Relaxed structures from a DFT study of these cases:
- a Ga vacancy with added 2 H near the interface of pseudomorphic Al0.25Ga0.75N on GaN(0001)
- a Ga vacancy near the interface of pseudomorphic Al0.25Ga0.75N on GaN(0001)

They can include metastable forms and reference structures, such as a clean host or a free molecule. Learned potentials proposed many of the starting structures, and made any amorphous part.

A periodic cell (Al20Ga139H2N160, charge +3), relaxed in r2SCAN:
321
Lattice="12.7344 0 0 0 11.0283 0 0 0 25.7721" pbc="T T T"
N 0.001 1.838 0.715
N 3.185 1.836 0.67
N 6.369 1.839 0.714
N 9.552 1.838 0.67
N 1.592 4.592 0.715
N 4.78 4.593 0.713
N 7.959 4.593 0.714
N 11.144 4.593 0.715
N 0.001 7.35 0.67
N 3.186 7.352 0.713
N 6.37 7.35 0.668
N 9.551 7.352 0.714
N 1.595 10.106 0.714
N 4.776 10.106 0.713
N 7.962 10.106 0.714
N 11.141 10.106 0.715
Ga 1.599 0.92 1.336
Ga 4.773 0.92 1.335
Ga 7.967 0.921 1.336
Ga 11.14 0.92 1.337
Ga 0.002 3.674 1.348
Ga 3.185 3.667 1.335
Ga 6.37 3.675 1.349
Ga 9.553 3.669 1.338
Ga 1.589 6.434 1.336
Ga 4.784 6.434 1.337
Ga 7.956 6.434 1.338
Ga 11.15 6.435 1.338
Ga 0.002 9.183 1.337
Ga 3.186 9.188 1.347
Ga 6.37 9.181 1.337
Ga 9.554 9.188 1.349
N 1.593 0.919 3.292
N 4.773 0.918 3.292
N 7.96 0.918 3.293
N 11.139 0.919 3.293
N 3.184 3.674 3.292
N 6.367 3.676 3.301
N 9.549 3.674 3.295
N 12.733 3.676 3.3
N 1.589 6.434 3.292
N 4.778 6.433 3.294
N 7.956 6.433 3.296
N 11.143 6.433 3.295
N -0.001 9.187 3.293
N 3.183 9.189 3.299
N 6.367 9.186 3.294
N 9.55 9.188 3.302
Ga 3.181 1.836 3.931
Ga 6.365 1.835 3.929
Ga 9.549 1.837 3.934
Ga 12.732 1.836 3.929
Ga 1.59 4.595 3.928
Ga 4.772 4.595 3.931
Ga 7.958 4.595 3.934
Ga 11.139 4.595 3.932
Ga 9.548 7.35 3.934
Ga 3.181 7.35 3.929
Ga 6.365 7.351 3.937
Ga 12.732 7.352 3.934
Ga 1.588 10.109 3.929
Ga 4.774 10.108 3.929
Ga 7.956 10.108 3.931
Ga 11.141 10.108 3.931
N 0 1.837 5.883
N 3.183 1.837 5.883
N 6.367 1.837 5.884
N 9.551 1.837 5.887
N 1.591 4.594 5.882
N 4.775 4.595 5.886
N 7.959 4.596 5.891
N 11.142 4.595 5.887
N -0.001 7.351 5.887
N 3.183 7.351 5.884
N 6.368 7.351 5.892
N 9.549 7.35 5.891
N 1.591 10.109 5.882
N 4.776 10.108 5.884
N 7.959 10.107 5.887
N 11.142 10.108 5.885
Ga 1.592 0.917 6.521
Ga 4.775 0.918 6.519
Ga 7.96 0.918 6.52
Ga 11.145 0.917 6.521
Ga 0.002 3.674 6.521
Ga 3.183 3.674 6.52
Ga 6.367 3.674 6.521
Ga 9.553 3.674 6.523
Ga 1.592 6.431 6.52
Ga 4.774 6.432 6.522
Ga 7.96 6.432 6.528
Ga 11.144 6.432 6.524
Ga 0.002 9.19 6.522
Ga 3.183 9.189 6.52
Ga 6.367 9.191 6.523
Ga 9.553 9.19 6.524
N 1.589 0.919 8.473
N 4.771 0.92 8.472
N 7.957 0.918 8.472
N 11.143 0.918 8.474
N -0.001 3.676 8.475
N 3.18 3.676 8.471
N 6.365 3.674 8.48
N 9.55 3.675 8.48
N 1.589 6.432 8.473
N 4.772 6.434 8.479
N 7.957 6.433 8.496
N 11.14 6.434 8.482
N -0.001 9.191 8.475
N 3.179 9.191 8.474
N 6.364 9.191 8.481
N 9.55 9.189 8.484
Ga -0.001 1.837 9.113
Ga 3.179 1.838 9.11
Ga 6.363 1.83 9.109
Ga 9.55 1.832 9.108
Ga 1.59 4.595 9.113
Ga 4.766 4.592 9.107
Ga 7.957 4.584 9.103
Ga 11.144 4.594 9.11
Ga 0.001 7.354 9.11
Ga 3.174 7.354 9.108
Ga 6.355 7.357 9.103
Ga 9.556 7.355 9.109
Ga 1.588 10.111 9.114
Ga 4.767 10.113 9.108
Ga 7.957 10.113 9.11
Ga 11.146 10.111 9.113
N -0.001 1.836 11.067
N 3.179 1.839 11.061
N 6.364 1.829 11.063
N 9.55 1.833 11.059
N 1.592 4.598 11.066
N 4.766 4.594 11.059
N 7.959 4.589 11.091
N 11.144 4.597 11.065
N 9.545 7.348 11.102
N 3.176 7.354 11.061
N 6.36 7.354 11.09
N 12.732 7.355 11.062
N 1.587 10.112 11.069
N 4.769 10.113 11.062
N 7.957 10.115 11.066
N 11.145 10.109 11.068
Ga 7.947 6.427 11.574
Ga 1.592 0.92 11.71
Ga 4.766 0.921 11.706
Ga 7.959 0.925 11.711
Ga 11.145 0.92 11.707
Ga 0.005 3.673 11.699
Ga 3.176 3.672 11.709
Ga 6.343 3.662 11.686
Ga 9.571 3.661 11.697
Ga 1.587 6.433 11.706
Ga 4.749 6.422 11.696
Ga 11.16 6.425 11.707
Ga 0.002 9.19 11.711
Ga 3.178 9.191 11.699
Ga 6.362 9.215 11.696
Ga 9.551 9.21 11.698
N 9.581 3.619 13.646
N 0 3.678 13.645
N 6.34 3.657 13.623
N 4.77 6.444 13.643
N 3.179 9.19 13.646
N 6.356 9.195 13.645
N 9.554 9.21 13.643
N 1.62 0.938 13.668
N 4.732 0.941 13.663
N 7.988 0.943 13.671
N 11.12 0.936 13.665
N 3.178 3.642 13.667
N 1.556 6.448 13.663
N 11.187 6.448 13.666
N 0 9.154 13.67
N 7.918 6.451 13.906
Ga 0.004 1.841 14.289
Al 3.175 1.842 14.276
Ga 6.35 1.822 14.293
Al 9.562 1.821 14.277
Ga 7.962 4.434 14.283
Ga 1.59 4.595 14.29
Ga 4.765 4.594 14.291
Ga 11.151 4.591 14.296
Al 0.015 7.355 14.277
Ga 3.161 7.353 14.292
Al 6.239 7.429 14.253
Ga 9.639 7.405 14.277
Ga 1.591 10.114 14.29
Ga 4.756 10.127 14.292
Ga 7.955 10.119 14.296
Ga 11.158 10.124 14.291
H 7.806 6.399 14.944
N 6.206 7.452 16.106
N 3.178 1.841 16.169
N 9.563 1.83 16.172
N 0.005 1.877 16.243
N 6.352 1.861 16.245
N 7.932 4.39 16.183
N 1.56 4.579 16.244
N 4.8 4.579 16.242
N 11.18 4.579 16.247
N 0.007 7.357 16.17
N 3.166 7.386 16.243
N 9.646 7.448 16.234
N 1.624 10.095 16.244
N 4.738 10.106 16.243
N 7.993 10.102 16.247
N 11.123 10.104 16.245
H 8.819 6.951 16.58
Al 3.185 9.188 16.85
Ga 1.6 0.924 16.856
Ga 4.758 0.929 16.864
Ga 7.962 0.937 16.854
Ga 11.154 0.93 16.863
Al 0.007 3.674 16.852
Ga 3.18 3.672 16.855
Al 6.356 3.679 16.858
Ga 9.559 3.681 16.866
Ga 1.588 6.431 16.86
Ga 4.791 6.432 16.858
Ga 11.19 6.422 16.874
Ga 0.01 9.186 16.859
Ga 6.378 9.187 16.864
Al 9.56 9.242 16.87
N 0 3.678 18.742
N 6.359 3.674 18.746
N 3.183 9.191 18.739
N 9.554 9.201 18.75
N 1.624 0.94 18.809
N 4.738 0.943 18.812
N 7.992 0.943 18.809
N 11.114 0.94 18.812
N 3.181 3.641 18.808
N 9.558 3.636 18.815
N 1.556 6.452 18.811
N 4.797 6.452 18.809
N 11.183 6.453 18.817
N 0.002 9.154 18.81
N 6.364 9.166 18.812
N 7.931 6.454 19.001
Ga 0.003 1.847 19.42
Al 3.18 1.842 19.417
Ga 6.364 1.843 19.418
Al 9.553 1.836 19.416
Ga 1.585 4.593 19.418
Ga 4.776 4.594 19.416
Ga 7.952 4.587 19.391
Ga 11.151 4.59 19.422
Al 0.006 7.357 19.421
Ga 3.178 7.361 19.415
Al 6.347 7.364 19.394
Ga 9.561 7.366 19.407
Ga 1.599 10.109 19.416
Ga 4.763 10.112 19.417
Ga 7.962 10.113 19.42
Ga 11.145 10.112 19.423
N 3.182 1.839 21.305
N 9.553 1.836 21.305
N 0.003 7.354 21.307
N 6.362 7.356 21.309
N 0.002 1.877 21.375
N 6.366 1.873 21.373
N 1.559 4.577 21.374
N 4.805 4.576 21.373
N 7.928 4.569 21.379
N 11.177 4.576 21.377
N 3.182 7.39 21.372
N 9.559 7.393 21.385
N 1.625 10.091 21.373
N 4.741 10.092 21.373
N 7.992 10.094 21.375
N 11.114 10.093 21.376
Ga 1.599 0.922 21.976
Ga 4.766 0.923 21.975
Ga 7.966 0.927 21.977
Ga 11.14 0.924 21.978
Al 0.003 3.675 21.979
Ga 3.18 3.667 21.976
Al 6.361 3.671 21.971
Ga 9.556 3.665 21.974
Ga 1.587 6.436 21.977
Ga 4.774 6.433 21.972
Ga 7.953 6.435 21.962
Ga 11.157 6.435 21.978
Ga 0.003 9.184 21.978
Al 3.183 9.19 21.976
Ga 6.367 9.192 21.973
Al 9.554 9.2 21.976
N 1.626 0.938 23.934
N 4.741 0.938 23.933
N 7.993 0.938 23.934
N 11.108 0.938 23.934
N 3.183 3.636 23.933
N 9.55 3.636 23.934
N -0.001 3.676 23.872
N 6.368 3.676 23.869
N 1.557 6.452 23.934
N 4.809 6.452 23.931
N 7.925 6.452 23.927
N 11.176 6.453 23.935
N 6.367 9.15 23.931
N 0 9.15 23.934
N 3.183 9.19 23.87
N 9.55 9.189 23.87
Ga 0 1.841 24.532
Al 3.182 1.837 24.54
Ga 6.366 1.84 24.53
Al 9.55 1.835 24.541
Ga 1.588 4.593 24.532
Ga 4.777 4.591 24.529
Ga 7.954 4.593 24.53
Ga 11.146 4.591 24.532
Al 0.001 7.353 24.541
Ga 3.181 7.357 24.53
Al 6.367 7.351 24.537
Ga 9.549 7.355 24.531
Ga 1.595 10.107 24.532
Ga 4.769 10.107 24.53
Ga 7.962 10.107 24.531
Ga 11.141 10.107 24.532

A periodic cell (Al20Ga139H2N160, charge +1), relaxed in r2SCAN:
321
Lattice="12.7344 0 0 0 11.0283 0 0 0 25.7721" pbc="T T T"
N 0 1.84 0.716
N 3.184 1.838 0.67
N 6.367 1.84 0.715
N 9.551 1.839 0.671
N 1.59 4.594 0.716
N 4.778 4.594 0.715
N 7.957 4.595 0.714
N 11.143 4.594 0.716
N 0 7.352 0.671
N 3.184 7.354 0.716
N 6.368 7.352 0.668
N 9.55 7.354 0.715
N 1.594 10.108 0.716
N 4.774 10.108 0.715
N 7.961 10.108 0.716
N 11.14 10.108 0.716
Ga 1.597 0.922 1.338
Ga 4.77 0.922 1.337
Ga 7.964 0.922 1.338
Ga 11.137 0.922 1.339
Ga 3.183 3.67 1.337
Ga 6.368 3.676 1.35
Ga 9.55 3.671 1.339
Ga 1.586 6.436 1.338
Ga 4.781 6.436 1.338
Ga 7.954 6.436 1.339
Ga 11.147 6.436 1.339
Ga 0 9.184 1.339
Ga 3.184 9.19 1.35
Ga 6.367 9.183 1.338
Ga -0.001 3.676 1.35
Ga 9.551 9.189 1.351
N 1.593 0.92 3.294
N 4.773 0.919 3.294
N 7.96 0.919 3.296
N 11.139 0.919 3.295
N 3.183 3.674 3.294
N 6.367 3.676 3.303
N 9.549 3.674 3.297
N 12.732 3.676 3.303
N 1.589 6.434 3.295
N 4.777 6.434 3.296
N 7.956 6.434 3.297
N 11.142 6.434 3.297
N 3.183 9.19 3.302
N 6.367 9.186 3.296
N 9.55 9.189 3.304
N 12.733 9.188 3.295
Ga -0.001 1.836 3.928
Ga 3.182 1.837 3.931
Ga 6.366 1.836 3.928
Ga 9.55 1.838 3.932
Ga 1.592 4.595 3.928
Ga 4.774 4.595 3.929
Ga 7.959 4.596 3.932
Ga 11.141 4.596 3.93
Ga -0.001 7.352 3.933
Ga 3.183 7.351 3.928
Ga 6.367 7.351 3.935
Ga 9.549 7.35 3.932
Ga 1.59 10.11 3.928
Ga 4.776 10.109 3.928
Ga 7.957 10.108 3.93
Ga 11.142 10.109 3.929
N 3.182 1.837 5.886
N 6.366 1.837 5.886
N 9.55 1.838 5.889
N 12.733 1.837 5.885
N 1.59 4.595 5.884
N 4.774 4.595 5.888
N 7.958 4.596 5.893
N 11.14 4.595 5.89
N 3.182 7.351 5.886
N 6.367 7.351 5.894
N 9.548 7.35 5.893
N 12.732 7.351 5.889
N 1.589 10.109 5.884
N 4.775 10.108 5.886
N 7.957 10.107 5.889
N 11.141 10.108 5.888
Ga 1.589 0.918 6.518
Ga 4.772 0.918 6.516
Ga 7.957 0.918 6.516
Ga 11.143 0.918 6.518
Ga -0.001 3.674 6.518
Ga 3.18 3.675 6.516
Ga 6.365 3.674 6.518
Ga 9.55 3.675 6.52
Ga 1.59 6.431 6.517
Ga 4.771 6.432 6.519
Ga 7.957 6.432 6.525
Ga 11.141 6.433 6.521
Ga -0.001 9.19 6.519
Ga 3.18 9.19 6.516
Ga 6.365 9.191 6.52
Ga 9.55 9.19 6.521
N 1.589 0.918 8.475
N 4.771 0.919 8.472
N 7.957 0.917 8.473
N 11.142 0.917 8.475
N 3.179 3.675 8.472
N 6.365 3.673 8.482
N 9.549 3.674 8.482
N 12.733 3.675 8.476
N 1.588 6.431 8.474
N 4.771 6.433 8.48
N 7.956 6.432 8.497
N 11.139 6.434 8.483
N -0.001 9.19 8.476
N 3.179 9.19 8.474
N 6.364 9.19 8.482
N 9.55 9.188 8.486
Ga 0 1.836 9.11
Ga 3.179 1.838 9.107
Ga 6.363 1.83 9.106
Ga 9.55 1.831 9.104
Ga 1.591 4.595 9.109
Ga 4.767 4.592 9.104
Ga 7.957 4.584 9.102
Ga 11.144 4.593 9.107
Ga 0.001 7.354 9.107
Ga 3.175 7.353 9.105
Ga 6.356 7.356 9.102
Ga 9.554 7.353 9.109
Ga 1.588 10.111 9.111
Ga 4.767 10.112 9.105
Ga 7.957 10.112 9.107
Ga 11.147 10.11 9.11
N -0.001 1.835 11.067
N 3.179 1.838 11.06
N 6.364 1.828 11.062
N 9.55 1.831 11.058
N 1.592 4.597 11.066
N 4.766 4.593 11.058
N 7.958 4.589 11.092
N 11.143 4.596 11.065
N 9.542 7.346 11.104
N 3.175 7.353 11.061
N 6.36 7.353 11.09
N 12.73 7.354 11.062
N 1.586 10.11 11.069
N 4.769 10.112 11.061
N 7.957 10.114 11.065
N 11.145 10.107 11.068
Ga 7.944 6.425 11.589
Ga 1.591 0.919 11.708
Ga 4.765 0.92 11.704
Ga 7.958 0.924 11.71
Ga 11.144 0.918 11.705
Ga 0.004 3.672 11.697
Ga 3.176 3.671 11.708
Ga 6.343 3.661 11.685
Ga 9.57 3.66 11.696
Ga 1.586 6.432 11.705
Ga 4.748 6.422 11.695
Ga 11.158 6.424 11.706
Ga 0.001 9.189 11.709
Ga 3.178 9.19 11.698
Ga 6.361 9.215 11.695
Ga 9.549 9.209 11.697
N 9.583 3.615 13.644
N 0.001 3.676 13.644
N 6.341 3.656 13.621
N 4.771 6.443 13.641
N 3.18 9.188 13.645
N 6.356 9.197 13.642
N 9.554 9.209 13.642
N 1.621 0.937 13.667
N 4.731 0.941 13.662
N 7.989 0.942 13.67
N 11.121 0.934 13.664
N 3.18 3.642 13.666
N 1.556 6.447 13.663
N 11.187 6.446 13.665
N 0.001 9.152 13.67
N 7.919 6.452 13.889
Ga 0.005 1.84 14.289
Al 3.177 1.843 14.276
Ga 6.351 1.822 14.295
Al 9.564 1.819 14.279
Ga 7.965 4.428 14.291
Ga 1.592 4.594 14.29
Ga 4.768 4.595 14.292
Ga 11.152 4.589 14.296
Al 0.015 7.353 14.277
Ga 3.163 7.352 14.296
Al 6.237 7.433 14.257
Ga 9.636 7.403 14.278
Ga 1.592 10.112 14.29
Ga 4.756 10.127 14.295
Ga 7.955 10.118 14.297
Ga 11.158 10.121 14.292
H 7.793 6.394 14.928
N 6.214 7.449 16.099
N 3.178 1.843 16.168
N 9.566 1.825 16.17
N 0.005 1.876 16.243
N 6.351 1.861 16.245
N 7.933 4.398 16.182
N 1.559 4.578 16.244
N 4.802 4.578 16.241
N 11.181 4.577 16.245
N 0.006 7.354 16.169
N 3.166 7.385 16.245
N 9.645 7.446 16.232
N 1.624 10.093 16.244
N 4.736 10.107 16.244
N 7.993 10.1 16.246
N 11.124 10.099 16.244
H 8.816 6.949 16.577
Al 3.186 9.187 16.848
Ga 1.601 0.923 16.855
Ga 4.758 0.928 16.862
Ga 7.962 0.937 16.853
Ga 11.151 0.928 16.861
Al 0.006 3.673 16.851
Ga 3.183 3.673 16.854
Al 6.364 3.682 16.854
Ga 9.551 3.679 16.862
Ga 1.589 6.432 16.859
Ga 4.801 6.437 16.854
Ga 11.187 6.42 16.873
Ga 0.009 9.184 16.858
Ga 6.375 9.18 16.86
Al 9.558 9.24 16.869
N 0.001 3.677 18.74
N 6.362 3.674 18.743
N 3.184 9.191 18.738
N 9.556 9.201 18.748
N 1.626 0.94 18.808
N 4.739 0.942 18.812
N 7.993 0.942 18.807
N 11.115 0.939 18.811
N 3.183 3.641 18.808
N 9.559 3.634 18.812
N 1.558 6.452 18.811
N 4.802 6.452 18.807
N 11.185 6.452 18.815
N 0.003 9.153 18.81
N 6.365 9.165 18.81
N 7.935 6.455 18.992
Ga 0.004 1.847 19.42
Al 3.182 1.842 19.417
Ga 6.367 1.846 19.417
Al 9.553 1.837 19.416
Ga 1.587 4.593 19.419
Ga 4.782 4.595 19.416
Ga 7.955 4.593 19.39
Ga 11.15 4.59 19.422
Al 0.007 7.355 19.422
Ga 3.183 7.36 19.415
Al 6.358 7.36 19.395
Ga 9.558 7.363 19.408
Ga 1.601 10.108 19.417
Ga 4.767 10.11 19.416
Ga 7.962 10.111 19.419
Ga 11.145 10.111 19.424
N 3.183 1.84 21.304
N 9.554 1.837 21.303
N 0.003 7.354 21.306
N 6.36 7.359 21.308
N 0.002 1.878 21.374
N 6.366 1.874 21.372
N 1.56 4.577 21.374
N 4.807 4.577 21.372
N 7.928 4.567 21.377
N 11.178 4.577 21.376
N 3.183 7.391 21.371
N 9.562 7.396 21.384
N 1.626 10.092 21.372
N 4.741 10.093 21.372
N 7.993 10.094 21.374
N 11.114 10.094 21.376
Ga 1.599 0.923 21.979
Ga 4.768 0.924 21.977
Ga 7.966 0.926 21.978
Ga 11.139 0.925 21.98
Al 0.003 3.676 21.98
Ga 3.183 3.669 21.978
Al 6.364 3.673 21.974
Ga 9.553 3.667 21.976
Ga 1.587 6.437 21.979
Ga 4.777 6.436 21.975
Ga 7.952 6.436 21.958
Ga 11.156 6.437 21.98
Ga 0.003 9.184 21.981
Al 3.184 9.191 21.978
Ga 6.367 9.19 21.976
Al 9.554 9.199 21.979
N 1.627 0.94 23.934
N 4.741 0.939 23.933
N 7.994 0.94 23.934
N 11.108 0.94 23.934
N 3.184 3.636 23.933
N 9.551 3.636 23.934
N 0.001 3.676 23.872
N 6.367 3.676 23.869
N 1.558 6.454 23.934
N 4.81 6.453 23.932
N 7.925 6.453 23.924
N 11.178 6.453 23.936
N 0.001 9.151 23.935
N 3.184 9.191 23.87
N 6.367 9.151 23.933
N 9.551 9.191 23.871
Ga 0.001 1.843 24.536
Al 3.184 1.838 24.544
Ga 6.367 1.842 24.534
Al 9.551 1.838 24.544
Ga 1.589 4.593 24.536
Ga 4.779 4.593 24.534
Ga 7.955 4.595 24.532
Ga 11.147 4.593 24.536
Al 0.002 7.353 24.545
Ga 3.183 7.358 24.535
Al 6.369 7.352 24.539
Ga 9.549 7.356 24.533
Ga 1.596 10.108 24.536
Ga 4.771 10.108 24.535
Ga 7.963 10.108 24.535
Ga 11.141 10.108 24.536

A periodic cell (Al20Ga139H2N160, charge +1), relaxed in r2SCAN:
321
Lattice="12.7344 0 0 0 11.0283 0 0 0 25.7721" pbc="T T T"
N 0.001 1.84 0.715
N 3.184 1.839 0.669
N 6.368 1.841 0.714
N 9.551 1.839 0.669
N 1.591 4.595 0.714
N 4.778 4.595 0.713
N 7.958 4.595 0.712
N 11.144 4.595 0.714
N 0.001 7.353 0.669
N 3.185 7.354 0.714
N 6.368 7.352 0.666
N 9.551 7.354 0.713
N 1.594 10.109 0.715
N 4.775 10.109 0.714
N 7.961 10.108 0.713
N 11.141 10.109 0.714
Ga 1.597 0.922 1.338
Ga 4.77 0.923 1.337
Ga 7.964 0.923 1.337
Ga 11.138 0.923 1.338
Ga 0.001 3.676 1.349
Ga 3.184 3.67 1.337
Ga 6.368 3.677 1.349
Ga 9.55 3.671 1.338
Ga 1.587 6.436 1.338
Ga 4.781 6.437 1.337
Ga 7.954 6.437 1.337
Ga 11.148 6.437 1.338
Ga 0 9.185 1.338
Ga 3.184 9.191 1.349
Ga 6.367 9.184 1.337
Ga 9.551 9.19 1.349
N 1.592 0.92 3.295
N 4.772 0.92 3.294
N 7.959 0.92 3.294
N 11.139 0.92 3.294
N 3.183 3.674 3.294
N 6.366 3.676 3.301
N 9.549 3.674 3.294
N 12.733 3.676 3.302
N 1.589 6.435 3.294
N 4.776 6.434 3.294
N 7.956 6.434 3.294
N 11.143 6.434 3.294
N 3.182 9.19 3.302
N 6.366 9.188 3.294
N 9.549 9.19 3.301
N 12.733 9.188 3.294
Ga 3.182 1.838 3.934
Ga 6.365 1.837 3.931
Ga 9.549 1.838 3.934
Ga 12.732 1.837 3.931
Ga 1.591 4.596 3.931
Ga 4.773 4.596 3.932
Ga 7.958 4.596 3.931
Ga 11.14 4.596 3.932
Ga 3.182 7.351 3.931
Ga 6.365 7.352 3.935
Ga 9.549 7.351 3.931
Ga 12.732 7.352 3.934
Ga 1.589 10.11 3.931
Ga 4.775 10.11 3.931
Ga 7.956 10.11 3.931
Ga 11.142 10.11 3.931
N 3.181 1.838 5.888
N 6.365 1.838 5.886
N 9.549 1.838 5.889
N 12.732 1.837 5.887
N 1.59 4.595 5.887
N 4.773 4.595 5.887
N 7.957 4.595 5.887
N 11.14 4.595 5.887
N 3.181 7.351 5.887
N 6.365 7.352 5.889
N 9.548 7.351 5.887
N 12.732 7.352 5.889
N 1.589 10.109 5.887
N 4.774 10.109 5.886
N 7.957 10.109 5.886
N 11.141 10.109 5.887
Ga 1.589 0.918 6.524
Ga 4.773 0.919 6.523
Ga 7.956 0.918 6.523
Ga 11.141 0.918 6.524
Ga 3.181 3.676 6.524
Ga 6.365 3.676 6.524
Ga 9.549 3.676 6.524
Ga 12.732 3.675 6.524
Ga 1.589 6.432 6.524
Ga 4.773 6.433 6.524
Ga 7.957 6.432 6.524
Ga 11.14 6.432 6.523
Ga 3.181 9.19 6.523
Ga 6.365 9.19 6.524
Ga 9.548 9.19 6.523
Ga 12.732 9.19 6.524
N 1.588 0.918 8.478
N 4.772 0.919 8.477
N 7.955 0.918 8.477
N 11.139 0.917 8.479
N 3.179 3.676 8.478
N 6.364 3.676 8.48
N 9.547 3.675 8.478
N 12.731 3.675 8.48
N 1.587 6.432 8.479
N 4.771 6.433 8.479
N 7.955 6.432 8.479
N 11.138 6.432 8.478
N 3.179 9.19 8.48
N 6.363 9.19 8.478
N 9.547 9.189 8.48
N 12.73 9.189 8.479
Ga 3.179 1.838 9.113
Ga 6.364 1.836 9.115
Ga 9.547 1.836 9.113
Ga 12.731 1.835 9.116
Ga 1.589 4.595 9.116
Ga 4.77 4.595 9.115
Ga 7.957 4.595 9.116
Ga 11.138 4.595 9.115
Ga 9.546 7.35 9.115
Ga 3.178 7.351 9.115
Ga 6.363 7.352 9.114
Ga 12.729 7.351 9.114
Ga 1.586 10.109 9.117
Ga 4.771 10.11 9.114
Ga 7.954 10.109 9.114
Ga 11.139 10.108 9.116
N 3.179 1.838 11.066
N 6.364 1.834 11.07
N 9.548 1.835 11.065
N 12.73 1.834 11.072
N 1.59 4.596 11.072
N 4.769 4.595 11.07
N 7.958 4.595 11.074
N 11.138 4.595 11.07
N 3.177 7.349 11.071
N 9.546 7.347 11.071
N 6.363 7.352 11.069
N 12.728 7.35 11.069
N 1.583 10.109 11.072
N 4.771 10.111 11.069
N 7.954 10.11 11.07
N 11.139 10.107 11.074
Ga 1.589 0.919 11.711
Ga 4.769 0.921 11.708
Ga 7.957 0.919 11.71
Ga 11.138 0.916 11.711
Ga 3.179 3.674 11.71
Ga 6.361 3.673 11.696
Ga 9.55 3.67 11.706
Ga 12.731 3.674 11.7
Ga 1.584 6.433 11.711
Ga 4.769 6.433 11.706
Ga 7.954 6.433 11.709
Ga 11.137 6.431 11.712
Ga 3.178 9.19 11.699
Ga 6.361 9.193 11.704
Ga 9.544 9.186 11.7
Ga 12.729 9.186 11.714
N 6.364 3.675 13.644
N 12.732 3.673 13.647
N 3.177 9.19 13.646
N 9.541 9.186 13.648
N 1.619 0.935 13.67
N 4.739 0.94 13.668
N 7.986 0.937 13.67
N 11.11 0.931 13.67
N 3.181 3.642 13.67
N 9.551 3.635 13.666
N 7.919 6.448 13.677
N 11.164 6.445 13.67
N 1.553 6.45 13.671
N 4.799 6.452 13.666
N 6.36 9.162 13.663
N 12.727 9.151 13.673
Al 6.357 7.36 14.241
Al 3.179 1.839 14.273
Ga 6.363 1.836 14.285
Al 9.551 1.831 14.272
Ga 12.731 1.835 14.288
Ga 1.588 4.595 14.287
Ga 4.773 4.596 14.284
Ga 7.959 4.591 14.26
Ga 11.141 4.592 14.288
Ga 9.535 7.343 14.315
Al 12.723 7.349 14.278
Ga 3.174 7.353 14.286
Ga 1.585 10.108 14.288
Ga 4.766 10.114 14.283
Ga 7.955 10.11 14.287
Ga 11.134 10.103 14.293
N 6.29 7.415 16.142
N 3.179 1.842 16.168
N 9.557 1.824 16.166
N 0.002 1.875 16.244
N 6.363 1.87 16.243
N 7.94 4.472 16.22
N 1.563 4.579 16.244
N 4.807 4.579 16.244
N 11.179 4.573 16.246
N 0.011 7.349 16.173
N 3.183 7.389 16.243
N 9.668 7.455 16.219
N 1.618 10.091 16.244
N 4.731 10.103 16.24
N 7.984 10.098 16.246
N 11.116 10.101 16.247
H 7.146 7.019 16.53
H 8.037 5.422 16.581
Ga 1.596 0.922 16.85
Ga 4.76 0.928 16.849
Al 0.006 3.677 16.847
Al 3.177 9.193 16.846
Ga 12.729 9.181 16.85
Ga 7.966 0.926 16.851
Ga 11.144 0.921 16.855
Ga 9.591 3.635 16.858
Ga 3.179 3.669 16.851
Al 6.34 3.656 16.858
Ga 1.587 6.435 16.854
Ga 4.759 6.426 16.863
Ga 11.137 6.433 16.86
Ga 6.354 9.235 16.86
Al 9.544 9.196 16.859
N 0.004 3.678 18.739
N 6.367 3.676 18.74
N 3.183 9.193 18.737
N 9.553 9.201 18.749
N 1.626 0.94 18.806
N 4.742 0.943 18.806
N 7.993 0.942 18.808
N 11.113 0.942 18.809
N 3.186 3.641 18.806
N 9.559 3.633 18.808
N 1.563 6.453 18.808
N 4.806 6.455 18.807
N 11.186 6.45 18.814
N 0.001 9.153 18.808
N 6.362 9.165 18.806
N 7.936 6.459 18.944
Ga 0.003 1.847 19.414
Al 3.183 1.841 19.412
Ga 6.368 1.844 19.415
Al 9.554 1.835 19.416
Ga 1.589 4.594 19.414
Ga 4.783 4.595 19.415
Ga 7.961 4.598 19.392
Ga 11.154 4.594 19.416
Al 0.005 7.354 19.413
Ga 3.182 7.364 19.415
Al 6.362 7.364 19.398
Ga 9.553 7.36 19.391
Ga 1.597 10.109 19.412
Ga 4.763 10.113 19.415
Ga 7.966 10.11 19.416
Ga 11.141 10.11 19.416
N 3.185 1.84 21.3
N 9.553 1.838 21.303
N 0.006 7.354 21.302
N 6.366 7.358 21.304
N 0.003 1.878 21.371
N 6.368 1.876 21.37
N 1.562 4.578 21.371
N 4.809 4.578 21.371
N 7.931 4.573 21.372
N 11.179 4.577 21.373
N 3.186 7.393 21.371
N 9.563 7.396 21.377
N 1.627 10.092 21.37
N 4.742 10.094 21.371
N 7.993 10.094 21.373
N 11.115 10.095 21.372
Ga 1.6 0.924 21.975
Ga 4.768 0.925 21.975
Ga 7.967 0.926 21.976
Ga 11.141 0.925 21.976
Al 0.004 3.677 21.976
Ga 3.184 3.669 21.975
Al 6.366 3.675 21.971
Ga 9.556 3.668 21.973
Ga 1.588 6.438 21.975
Ga 4.78 6.437 21.973
Ga 7.959 6.441 21.959
Ga 11.156 6.439 21.973
Ga 0.003 9.185 21.975
Al 3.184 9.193 21.976
Ga 6.368 9.191 21.974
Al 9.556 9.197 21.973
N 1.628 0.94 23.931
N 4.742 0.941 23.931
N 7.995 0.94 23.932
N 11.109 0.941 23.932
N 3.185 3.637 23.931
N 9.552 3.638 23.931
N 0.002 3.677 23.869
N 6.37 3.678 23.866
N 1.559 6.454 23.932
N 4.812 6.454 23.93
N 7.927 6.454 23.924
N 11.179 6.454 23.932
N 0.002 9.152 23.932
N 3.184 9.192 23.869
N 6.368 9.152 23.931
N 9.552 9.192 23.868
Ga 0.002 1.843 24.534
Al 3.184 1.839 24.542
Ga 6.368 1.843 24.532
Al 9.552 1.838 24.541
Ga 1.589 4.594 24.533
Ga 4.78 4.594 24.531
Ga 7.957 4.596 24.53
Ga 11.149 4.594 24.532
Al 0.002 7.354 24.542
Ga 3.184 7.359 24.532
Al 6.37 7.353 24.538
Ga 9.552 7.357 24.53
Ga 1.596 10.109 24.533
Ga 4.771 10.109 24.532
Ga 7.964 10.108 24.532
Ga 11.141 10.108 24.533
